crystal  system  theory  remark  energy cost of removal at the easiest site found, with any ligands abstracted from the surface [eV]
H-saturated Si(111) (one H bonded to each top Si atom) after 6.9 H per nm² has been adsorbed  removal of one surface atom as SiH2(g), 1.15 nm² slab cell  r²SCAN+rVV10  not checked against measurements; a rebuilt layer, which a real surface needn't reach; an upper bound  2.61
initially bare Pt(111), after adsorbing 11.2 Br per nm²  removal of one surface atom as PtBr4(g), 0.80 nm² cell  r²SCAN+rVV10  not checked against measurements; a rebuilt layer, which a real surface needn't reach; an upper bound; r2SCAN+rVV10's magnetism here may be an artefact  3.25
initially bare Al(110), after adsorbing 2.2 Cl per nm²  removal of one surface atom as AlCl(g), 0.90 nm² cell  rev-vdW-DF2//r²SCAN+rVV10  not checked against measurements; an upper bound  2.04
Si₀.₅Ge₀.₅(100)-(2×1), initially with one H on each dimer atom, in which 6.5 H per nm² have been swapped for I  removal of one surface atom as GeI(g), 1.23 nm² slab cell  rev-vdW-DF2//r²SCAN+rVV10  not checked against measurements; an upper bound; one random arrangement of the alloy  4.31
TiN(111), with a full layer of O in the places of the next N, after adsorbing 9.7 Cl per nm²  removal of one surface atom as TiCl4(g), 0.93 nm² cell  r²SCAN+rVV10  not checked against measurements; a rebuilt layer, which a real surface needn't reach; an upper bound  6.51
AlN(10-10), with one OH on each top Al and one H on each top N, after adsorbing 4.3 HCl per nm²  removal of one surface atom as NH3(g), 0.93 nm² slab cell  rev-vdW-DF2//r²SCAN+rVV10  not checked against measurements; a rebuilt layer, which a real surface needn't reach; an upper bound; the starting surface has a lower form  2.29
initially bare anatase TiO2(101), after adsorbing 3.4 HCl per nm²  removal of one surface atom as H2O(g), 1.16 nm² cell  r²SCAN+rVV10  not checked against measurements; an upper bound  1.49
surface of amorphous InGaZnO₄, initially clean, with HF adsorbed at an areal density of 12.0 nm⁻²  removal of one surface atom as ZnF2(g), 1.16 nm² slab cell  r²SCAN+rVV10  not checked against measurements; a rebuilt layer, which a real surface needn't reach; an upper bound; one patch of a glass that a learned potential made  3.66
initially bare Ge(100), with buckled dimers (p(2×2)), after adsorbing 6.3 F per nm²  removal of one surface atom as GeF4(g), 1.28 nm² cell  RPBE//r²SCAN+rVV10  not checked against measurements; an upper bound  2.51
hydroxylated bixbyite Y2O3(111), with 3.1 bridging OH per nm², after replacing 2.1 OH per nm² by Cl  removal of one surface atom as YCl3(g), 1.94 nm² cell  rev-vdW-DF2//r²SCAN+rVV10  not checked against measurements; an upper bound  11.20
initially bare Ir(111), after adsorbing 5.2 Br per nm²  removal of one surface atom as IrBr3(g), 0.76 nm² cell  RPBE//r²SCAN+rVV10  not checked against measurements; an upper bound  5.46
clean Cu(100) surface after uptake of 1.0 I atoms/nm²  removal of one surface atom as Cu(g), 1.01 nm² slab cell  r²SCAN+rVV10  not checked against measurements; an upper bound  4.64
clean Mo(100) surface after uptake of 10.1 S atoms/nm²  removal of one surface atom as Mo(g), 0.79 nm² slab cell  RPBE//r²SCAN+rVV10  not checked against measurements; an upper bound; r2SCAN+rVV10's magnetism here may be an artefact  6.21
HF/a-HfO₂ at 0.8 HF adsorbed per nm², with 6.7 OH per nm² before adsorption  removal of one surface atom as H2O(g), 1.20 nm² slab cell  RPBE//r²SCAN+rVV10  not checked against measurements; a rebuilt layer, which a real surface needn't reach; an upper bound; one patch of a glass that a learned potential made  0.37
rearranged form of amorphous SiO2 with free OH, after adsorbing 5.5 HCl per nm²  removal of one surface atom as SiCl4(g), 1.45 nm² cell  HSE06//r²SCAN+rVV10  not checked against measurements; a rebuilt layer, which a real surface needn't reach; an upper bound; one patch of a glass that a learned potential made  0.89
pristine InP(110) after adsorption of 6.1 HBr/nm²  removal of one surface atom as PBr3(g), 1.47 nm² slab cell  HSE06//r²SCAN+rVV10  not checked against measurements; a rebuilt layer, which a real surface needn't reach; an upper bound  4.01
initially bare amorphous Al2O3, after replacing 7.2 O per nm² by 2 Cl each  removal of one surface atom as AlCl3(g), 1.11 nm² cell  RPBE//r²SCAN+rVV10  not checked against measurements; a rebuilt layer, which a real surface needn't reach; an upper bound; one patch of a glass that a learned potential made  0.27
clean Au(100) surface after uptake of 17.8 Br atoms/nm²  removal of one surface atom as AuBr2(g), 1.34 nm² slab cell  rev-vdW-DF2//r²SCAN+rVV10  not checked against measurements; a rebuilt layer, which a real surface needn't reach; an upper bound  0.94
initially bare Ru(0001), after adsorbing 5.3 O per nm²  removal of one surface atom as RuO4(g), 0.76 nm² cell  rev-vdW-DF2//r²SCAN+rVV10  not checked against measurements; an upper bound  10.16
initially bare RuAl(110), after adsorbing 12.0 Br per nm²  removal of one surface atom as AlBr3(g), 1.00 nm² cell  rev-vdW-DF2//r²SCAN+rVV10  not checked against measurements; a rebuilt layer, which a real surface needn't reach; an upper bound; r2SCAN+rVV10's magnetism here may be an artefact  0.87
initially bare CoSi2(111), ending in a Si-Co-Si trilayer, after adsorbing 12.8 F per nm²  removal of one surface atom as CoF3(g), 1.10 nm² slab cell  rev-vdW-DF2//r²SCAN+rVV10  not checked against measurements; a rebuilt layer, which a real surface needn't reach; an upper bound  7.41